First-principles data

With r²SCAN, we obtain for Hg2SnGeAs2P2 [C2] a ΔE_f of 0.0 eV atom⁻¹.
Calculations on BaRhIrSn2 [I-4m2] with r2SCAN+SOC yield a ΔE_f of -0.6 eV atom⁻¹.
Calculations on Sc4Te5Se [C2] with HSE yield a ΔE_f of -1.5 eV atom⁻¹.
With mBEEF, we obtain for ZrTi3B2 [Cm] a ΔE_f of -0.5 eV atom⁻¹.
Calculations on Hf2NbVN4 [Cm] with r²SCAN yield a ΔE_f of -1.6 eV atom⁻¹.
Calculations on Ni2GaS3 [Cc] with GGA-PBEsol yield a ΔE_f of -0.5 eV atom⁻¹.
Calculations on VNi3 [P63/mmc] with GGA-PBEsol yield a ΔE_f of -0.3 eV atom⁻¹.
With SevenNet-0 (machine-learned potential), we obtain for TaMn2Ge [P4/mmm] (remark: doubtful: it relaxed to a cell whose proportions differ from the given one's by over 8%) a ΔE_f of -0.2 eV atom⁻¹.